Simulation summary

NbCr2Se6 (C2/m), neutral V_Cr defect, 27 atoms per supercell; rVV10; density of states within about 0.4 eV of the Fermi level 0.456 states/eV per atom; spin polarisation near the Fermi level 45.42 %; net spin moment of the cell 12.56 μB; largest spin moment on one atom 2.653 μB